First-principles data

We ran HSE on the (11-20) face of Ti2MgC (R3m, No. 160) (4.6 Å thick film) and found that its work function is 3.27 eV.
When the (010) surface of Rh4NiZn (C2/m) (3.9 Å film) is calculated with GGA-PBEsol, the work function is 4.50 eV.
We ran HSE on a film, in (010) orientation, of RuSrSi2 (~8 Å thick, indexed on the ordered crystal's axes, outermost Ru replaced by Fe) (remark: doubtful) and found that its work function is 3.29 eV.
When a film, in (11-20) orientation, of Al2Pt4YMg (~9 Å thick, indexed on the ordered crystal's axes, outermost Mg replaced by Cd) is calculated with HSE, the work function is 4.43 eV.
We ran r²SCAN on a film, in (10-10) orientation, of Ti2WO6 (~13 Å thick, indexed on the ordered crystal's axes, outermost Ti replaced by Nb) and found that its work function is 3.25 eV.
We ran HSE03 on the (001) face of AlW4Se8 (F-43m, No. 216) (10.1 Å thick film) and found that its work function is 4.69 eV.
We ran r²SCAN on the (100) face of RhSrBaO3 (C2/m, No. 12) (6.5 Å thick film) and found that its work function is 2.23 eV.
When the (101) face of Ta3B2 (P4/mbm, No. 127) (5.8 Å thick film) is calculated with HSE, the work function is 3.83 eV.
We ran HSE12s on the (10-10) surface of Sc6PtSe2 (P-62m) (12.9 Å film) and found that its work function is 3.30 eV.
When the (100) face of MoNb7 (I4/mmm, No. 139) (4.6 Å thick film) is calculated with HSE, the work function is 4.47 eV.
We ran optB86b-vdW on the (110) face of ordered W0.5Mo0.5Si (P4mm, No. 99) (11.2 Å thick film) and found that its work function is 4.69 eV.
When a film, in (10-11) orientation, of Mo2W3Ta2 (~11 Å thick, indexed on the ordered crystal's axes, outermost Ta replaced by Nb) is calculated with HSE, the work function is 3.81 eV.
When the (10-10) face of AlInPd4La2 (P-3m1, No. 164) (11.7 Å thick film) is calculated with WC, the work function is 3.11 eV.
We ran r2SCAN+SOC on the (10-10) face of MoNbSi (P-62m, No. 189) (17.9 Å thick film) and found that its work function is 4.33 eV.
When the (10-11) face of Ti (P6/mmm, No. 191) (11.4 Å thick film) is calculated with LDA, the work function is 3.90 eV. In the lab, Ti (hcp, P63/mmc) shows a work function of 4.17 eV (298.15 K).
When a film, in (001) orientation, of Pt2Ta (~8 Å thick ({11-20} of the parent hexagonal lattice), outermost Ta replaced by Nb) is calculated with r²SCAN, the work function is 4.10 eV.